Simulation summary

CaY₂Cu₆ [#191], (101̄0) slab, 6.3 Å thick by r2SCAN+SOC -> calculated band gap 0.00 eV
Mg4Rh3Ni [R-3m], Ca substituting for Mg (next to 3 Ni and 5 Rh), 1 in 16 by r2SCAN+rVV10 -> density of states within about 0.4 eV of the Fermi level 0.510 states/eV per atom
WPt₂ [#71], Bi_W, substituted fraction x = 1/9 by LDA (remark: doubtful: it includes the strain energy of another functional's geometry) -> substitution energy 2.54 eV
Pt2Si3 [P63/mmc], Pb substituting for Pt, 6.25% Pb by r2SCAN -> lattice constant a 3.963 Å, lattice constant c 12.04 Å, mean distance from the doped site to its 8 nearest neighbours 2.828 Å, change in volume per atom 3.031 %
Sc₅PtIn₄ [#123], (110) slab, 9.2 Å thick by PBEsol -> surface energy 1.12 J/m2
PtPdTe₃Se [#156], atomically thin sheet, N = 2 layers by MS-B86bl (remark: doubtful) -> work function 5.13 eV
Hf2TlC [P63/mmc], S substituting for C, 12.5% S by r2SCAN -> density of states within about 0.4 eV of the Fermi level 0.282 states/eV per atom
pseudobrookite-type Sc₂TiO₅, (001) slab, 15.0 Å thick by HSE06 -> calculated smallest direct gap 4.989 eV
Pt₄PdAu [#123], neutral Pt_Pd, 24 atoms per supercell by BEEF-vdW -> density of states within about 0.4 eV of the Fermi level 1.387 states/eV per atom
Ta₄MoSSe₉ [#8], Bi_Se (site 9 of 9), substituted fraction x = 1/27 by PET-OMat-S (machine-learned potential) (remark: doubtful: it includes the strain energy of another functional's geometry) -> substitution energy 1.53 eV
CsBiN [C2/m] by r2SCAN -> shortest distance between two atoms 1.124 Å
SrPd₃CuAg [#194] by BEEF-vdW -> calculated band gap 0.00 eV